Formula, Symmetry, Theory, Magnetization M [μ_B/atom]
ZrSn2, Fddd, vdW-DF-cx, 0.0
Mg2RuH6, Fm-3m, r2SCAN+rVV10, 0.0